Simulation summary

[r2SCAN+U] monoclinic Cu3IrLa6O16Sr2 (space group C2/m, #12): mean atomic volume = 13.8 A^3/atom
[r2SCAN] rhombohedral La6O12Zr (space group R-3, #148): mean atomic volume = 16.4 A^3/atom
[r2SCAN] tetragonal Se4Zr5 (space group I4/m, #87): mean atomic volume = 22.2 A^3/atom
[r2SCAN] orthorhombic Mo2SiV (space group Ama2, #40): mean atomic volume = 13.9 A^3/atom
[r2SCAN+rVV10] Pt3IrS8 (space group R-3m): mean atomic volume = 19.2 A^3/atom
[r2SCAN+rVV10] monoclinic GaSbTe2Y4 (space group P2/m, #10): mean atomic volume = 28.6 A^3/atom
[r2SCAN] tetragonal CuOScTe (space group P4/nmm, #129): mean atomic volume = 16.8 A^3/atom
[r2SCAN] tetragonal F7K2TlZn2 (space group I4/mmm, #139): mean atomic volume = 14.8 A^3/atom
[r2SCAN] hexagonal AgInY (space group P-62m, #189): mean atomic volume = 23.1 A^3/atom
[r2SCAN] monoclinic AcBrMoO4 (space group C2/m, #12): mean atomic volume = 21.5 A^3/atom
[r2SCAN] Ba2PtRhO6 (space group C2/m): mean atomic volume = 13.9 A^3/atom
[r2SCAN+rVV10] monoclinic Cd2Cs2S4Sr (space group C2/m, #12): mean atomic volume = 29.9 A^3/atom
[r2SCAN+rVV10] tetragonal Cs3F2H (space group I4/mmm, #139): mean atomic volume = 27.3 A^3/atom
[r2SCAN] monoclinic FO4Sb3 (space group Cc, #9): mean atomic volume = 17.8 A^3/atom
[r2SCAN] monoclinic Au2Si4Th3 (space group C2/m, #12): mean atomic volume = 21.6 A^3/atom
[r2SCAN] Sc2AgZn2 (space group P4/mbm): mean atomic volume = 18.5 A^3/atom